{"compound": "amorphous phase of InGaZnO4 (270 K/ps quench)", "system": "In atom (with a share of the trapped electrons; neighbours O at 2.10, 2.20, 2.36 and 2.37 Å; nearest metal Ga at 2.64 Å; 2.53 Å from the defect) at interstitial H (charge -1; as a hydroxyl; nearest metals Zn at 2.4 Å, Zn at 2.4 Å, In at 2.5 Å, Ga at 2.6 Å and In at 2.6 Å)", "method": "r2SCAN meta-GGA", "remark": "not checked against measurements; a learned potential made the glass; metals trap two of the electrons, and in HSE06 such forms are almost never as stable as charge +1; without the cell's charged background, about 0.2 eV higher per unit of positive charge; with the core hole its sign may differ", "initial-state In 1s binding energy relative to the average for indium in the defect-free film [eV]": 0.28, "initial-state contribution to the In 1s binding energy shift, referenced to the same atom with no defect present [eV]": 0.10}